Rb2CeTeO6 (Fm-3m)
functional: r2SCAN meta-GGA
n(Rb 4p) per atom summed over filled states: 5.9
occupied Rb 4p band centre relative to the VBM: -8.38 eV
n(Ce 5d) per atom summed over filled states: 1.5
occupied Ce 5d band centre relative to the VBM: -2.91 eV
n(Ce 4f) per atom summed over filled states: 0.9
occupied Ce 4f band centre relative to the VBM: -1.43 eV

MgAg2 intermetallic (I4/mmm)
functional: r2SCAN meta-GGA
n(Ag 4d) per atom summed over filled states: 9.9
band center ε_4d − EF of occupied Ag states: -5.09 eV

copper gallium oxide (CuGa5O8) (F-43m)
functional: r2SCAN meta-GGA
n(O 2p) per atom summed over filled states: 4.9
band center ε_2p − EF of occupied O states: -5.88 eV

barium copper gallium phosphide (BaCu5GaP2) (P4/mmm)
functional: r2SCAN meta-GGA
n(Ba 5p) per atom summed over filled states: 6.0
band center ε_5p − EF of occupied Ba states: -13.88 eV
n(Cu 3d) per atom summed over filled states: 9.7
band center ε_3d − EF of occupied Cu states: -3.53 eV
n(Ga 4s) per atom summed over filled states: 1.4
band center ε_4s − EF of occupied Ga states: -7.07 eV

lanthanum indium silicide (La6InSi2) (Immm)
functional: r2SCAN meta-GGA
n(La 5d) per atom summed over filled states: 2.1
band center ε_5d − EF of occupied La states: -1.32 eV
n(La 4f) per atom summed over filled states: 0.1
band center ε_4f − EF of occupied La states: -1.07 eV
n(In 5s) per atom summed over filled states: 1.2
band center ε_5s − EF of occupied In states: -5.23 eV

yttrium silver silicide (Y5AgSi2) (I4/mcm)
functional: r2SCAN meta-GGA
n(Y 4d) per atom summed over filled states: 2.0
band center ε_4d − EF of occupied Y states: -1.65 eV
n(Ag 4d) per atom summed over filled states: 9.7
band center ε_4d − EF of occupied Ag states: -5.08 eV
n(Si 3p) per atom summed over filled states: 3.1
band center ε_3p − EF of occupied Si states: -2.51 eV

Pd12Pt3Au intermetallic (P4/mmm)
functional: r2SCAN meta-GGA
n(Pd 4d) per atom summed over filled states: 9.3
band center ε_4d − EF of occupied Pd states: -2.59 eV
n(Pt 5d) per atom summed over filled states: 8.9
band center ε_5d − EF of occupied Pt states: -2.98 eV
n(Au 5d) per atom summed over filled states: 9.7
band center ε_5d − EF of occupied Au states: -4.07 eV

Sr2Pd4Zn3In intermetallic (P-4m2)
functional: r2SCAN meta-GGA
n(In 5p) per atom summed over filled states: 2.5
band center ε_5p − EF of occupied In states: -2.82 eV

Ba2Ag3Ga4Al intermetallic (P-4m2)
functional: r2SCAN meta-GGA
n(Ba 5p) per atom summed over filled states: 6.0
band center ε_5p − EF of occupied Ba states: -13.46 eV
n(Ag 4d) per atom summed over filled states: 9.7
band center ε_4d − EF of occupied Ag states: -5.11 eV
n(Ga 4s) per atom summed over filled states: 1.4
band center ε_4s − EF of occupied Ga states: -5.98 eV

4H-ZnSe (P63mc)
functional: r2SCAN meta-GGA
n(Zn 3d) per atom summed over filled states: 10
occupied Zn 3d band centre relative to the VBM: -6.42 eV
n(Se 4p) per atom summed over filled states: 5.2
occupied Se 4p band centre relative to the VBM: -2.49 eV

CaLa2Ni9 intermetallic (R3m)
functional: r2SCAN meta-GGA
n(La 5d) per atom summed over filled states: 2.7
band center ε_5d − EF of occupied La states: -2.79 eV
n(La 4f) per atom summed over filled states: 0.3
band center ε_4f − EF of occupied La states: -1.85 eV
n(Ni 3d) per atom summed over filled states: 8.9
band center ε_3d − EF of occupied Ni states: -1.86 eV

Zr6AlTe2 (P-62m)
functional: r2SCAN meta-GGA
n(Te 5p) per atom summed over filled states: 4.2
band center ε_5p − EF of occupied Te states: -5.32 eV